First-principles data

[transition-state theory on HSE06-D3(BJ)//r²SCAN+rVV10 with a CCSD(T) cluster correction] dried amorphous SiO2, with strained, exposed Si and 1.4 free OH per nm², reaction O-H* + Si2Cl6 → O-Si(SiCl3)Cl2* + HCl (first ligand exchange; SiCl3 = trichlorosilyl), lateral cell size 1.45 nm² (remark: r2SCAN+rVV10 missed its lab check on barriers; may bind too strongly, as part of the slab is held; one patch of a glass that a learned potential made): log10(k/s⁻¹) from the adsorbed state at 100 °C = -2.5, log10(k/s⁻¹) from the adsorbed state at 200 °C = 0.4, log10(k/s⁻¹) from the adsorbed state at 300 °C = 2.3, log10(k/s⁻¹) from the adsorbed state at 400 °C = 3.6